formula	space group	system	functional	surface formation energy [J/m^2]
orthorhombic nickelous fluoride	Pbcn	(221) slab	r²SCAN+rVV10	0.97
tetragonal Mn2Cu	I4/mmm	(105) slab	DFT-r2SCAN	2.15
CsZr3F13	P-3m1	(0001) surface	DFT-r2SCAN	0.16
YVO4	I41/amd	(310) surface	DFT-r2SCAN	0.81
tetragonal copper manganese arsenide	-	(001) slab	DFT-r2SCAN	0.81
cubic PdPt7	Fm-3m	(331) slab	DFT-r2SCAN	1.92
orthorhombic KLi4Ba3H11	P2_12_12_1	(001) slab	DFT-r2SCAN	0.53
Sr7Al6ZrO18	R-3	(12-32) surface	DFT-r2SCAN	1.29
cubic Fe7Si	Pm-3	(110) slab	DFT-r2SCAN	2.22
monoclinic Hf2Ti3C4	C2/m	(201) slab	DFT-r2SCAN	2.51
Mg2MnNi2Ga	C2	(20-1) surface	DFT-r2SCAN	1.49
Zr4MnSi	P4/mcc	(332) surface	DFT-r2SCAN	1.84